{"compound": "WC", "space_group": "P-6m2, hexagonal", "system": "interstitial helium (He_i) diffusion, at the highest saddle for diffusion along [001], He next to 3 C and 6 W", "method": "DFT-r2SCAN", "lower He vibrational frequency ħω normal to the jump path in a rigid host lattice [meV]": 131, "higher vibrational energy ħω of He perpendicular to the migration path (host atoms fixed) [meV]": 131}